Task: estimate the DFT (r2SCAN) result for Rh3Bi (Pm-3m).
Answer: computed band gap with spin-orbit coupling 0.00 eV

Task: estimate the DFT (r2SCAN) result for Sc2TaRh9 (P4/mmm).
Answer: computed band gap with spin-orbit coupling 0.00 eV

Task: estimate the hybrid DFT (HSE06) result for trigonal CdBi2Ba3O9 (P-3m1).
Answer: computed band gap with spin-orbit coupling 0.00 eV

Q: What does DFT (r2SCAN) give for rhombohedral AuPtPd2 (R-3m)?
A: The computed band gap with spin-orbit coupling is 0.00 eV.

Task: estimate the DFT (r2SCAN) result for rhombohedral Al4IrRh2Ni (R-3m).
Answer: computed band gap with spin-orbit coupling 0.00 eV

Q: What does hybrid DFT (HSE06) give for rhombohedral ordered KI0.375Br0.125Cl0.5 (R-3m)?
A: The computed band gap with spin-orbit coupling is 4.72 eV.

Q: What does DFT (r2SCAN) give for hexagonal Bi2Zr6Hf (P-62m)?
A: The computed band gap with spin-orbit coupling is 0.00 eV.

Q: What does DFT (r2SCAN) give for La2Pt2In (P4/mbm)?
A: The computed band gap with spin-orbit coupling is 0.00 eV.

Task: estimate the hybrid DFT (HSE06) result for trigonal TaHS (P-3m1).
Answer: computed band gap with spin-orbit coupling 0.00 eV

Q: What does hybrid DFT (HSE06) give for NiZr2Te4 (Cm)?
A: The computed band gap with spin-orbit coupling is 0.00 eV.

Q: What does DFT (r2SCAN) give for monoclinic ZnAu2NiBa8 (P2/m)?
A: The computed band gap with spin-orbit coupling is 0.00 eV.

Q: What does DFT (r2SCAN) give for MgIrSi (Pnma)?
A: The computed band gap with spin-orbit coupling is 0.00 eV.